DFT results

Crystal	Space group	Case	Theory	Result
YCd4	Pmma, no. 51	-	r2SCAN	lowest Γ-point phonon frequency excluding acoustic modes (imaginary reported as negative) 38.15 1/cm
RhCu6	R-3m, no. 166	-	MACE-MPA-0 (machine-learned potential)	lowest Γ-point phonon frequency excluding acoustic modes (imaginary reported as negative) 88.87 1/cm
Ba2Cd2AsSbF2	P4mm, no. 99	-	PET-MAD-S 1.6 (machine-learned potential)	lowest Γ-point phonon frequency excluding acoustic modes (imaginary reported as negative) 52.82 1/cm
XeC2O4F2	C2/m, no. 12	-4.5% biaxial strain in the (100) plane	rVV10	lowest Γ-point phonon frequency excluding acoustic modes (imaginary reported as negative) 42.25 1/cm
KLaSn2O6	P4/mmm, no. 123	-	PBEsol	lowest Γ-point phonon frequency excluding acoustic modes (imaginary reported as negative) 34.38 1/cm; average high-frequency dielectric constant 4.631; mean long-wavelength refractive index 2.152; birefringence (n_e − n_o) -0.023
Nb8Ag	I4/mmm, no. 139	-	PBEsol	lowest Γ-point phonon frequency excluding acoustic modes (imaginary reported as negative) 105.5 1/cm
CaCo5	P6/mmm, no. 191	-	SevenNet-l3i5 (machine-learned potential)	lowest Γ-point phonon frequency excluding acoustic modes (imaginary reported as negative) 91.69 1/cm
MgCu3S2TeSe	Pm, no. 6	-	PET-OMat-S (machine-learned potential)	lowest Γ-point phonon frequency excluding acoustic modes (imaginary reported as negative) 43.70 1/cm
Ca4NiPd3Zn2	C2, no. 5	-	PET-OMat-S (machine-learned potential)	lowest Γ-point phonon frequency excluding acoustic modes (imaginary reported as negative) 72.40 1/cm
YGaCl6	Fm-3m, no. 225	-	SevenNet-0 (machine-learned potential)	lowest Γ-point phonon frequency excluding acoustic modes (imaginary reported as negative) -42.04 1/cm
Co2Cu	P-3m1, no. 164	-	EAM (force field)	lowest Γ-point phonon frequency excluding acoustic modes (imaginary reported as negative) 102.8 1/cm
CFN	I4mm, no. 107	at 4 GPa	rVV10	lowest Γ-point phonon frequency excluding acoustic modes (imaginary reported as negative) 217.9 1/cm